Calculated properties

According to revPBE, CaInAl2As in P3m1 (remark: doubtful: it includes the strain energy of another functional's geometry) has a formation energy of -0.24 eV/atom. According to GGA-PBE, anti-K2NiF4-type Sr4Sb2O (remark: doubtful: it includes the strain energy of another functional's geometry) has a formation energy of -1.57 eV/atom. According to MACE-MPA-0+D3(BJ) (machine-learned potential), ScInTa2O8 in P2 has a formation energy of -2.98 eV/atom. At the r2SCAN+D4 level, a sheet of Sb2SeTe2 in R3m (1 layer) (remark: doubtful: it includes the strain energy of another functional's geometry) shows a formation energy of -0.11 eV/atom. According to PET-MAD-S 1.6 (machine-learned potential), In2GaSeS3 in P3m1 (remark: doubtful: it includes the strain energy of another functional's geometry) has a formation energy of -0.65 eV/atom. At the MACE-MPA-0 (machine-learned potential) level, Ge6Se7S5 in P1 (remark: doubtful: it relaxed to a cell whose proportions differ from the given one's by over 8%) shows a formation energy of -0.30 eV/atom. According to GGA-PBE, MnRuP2 in Pmn21 (remark: doubtful: it includes the strain energy of another functional's geometry) has a formation energy of -0.52 eV/atom. According to PBE+D3(BJ), InGaSe2 in P-3m1 has a formation energy of -0.49 eV/atom. According to PET-OMat-S (machine-learned potential), CoPdSi2 in P21/m has a formation energy of -0.53 eV/atom. According to PET-OMat-S (machine-learned potential), K2WBrCl5 in I4mm has a formation energy of -1.48 eV/atom. According to PET-OMAD-S (machine-learned potential), HfZr2CN2 in Imm2 has a formation energy of -1.69 eV/atom. At the r²SCAN level, Sn2Ge3CSi4 in Cm shows a formation energy of 0.29 eV/atom. According to MACE-MPA-0 (machine-learned potential), LuThAl6 in P-6m2 has a formation energy of -0.38 eV/atom. According to GGA-PBEsol, ordered Sc0.6Al0.4N in Immm has a formation energy of -1.73 eV/atom. At the GGA-PBEsol level, PbSi5 in C2/m shows a formation energy of 0.19 eV/atom. At the PET-MAD-S 1.6 (machine-learned potential) level, LaAl4 in I4/mmm shows a formation energy of -0.42 eV/atom. Experiment gives LaAl4 (β') a formation enthalpy of -176 kJ/mol.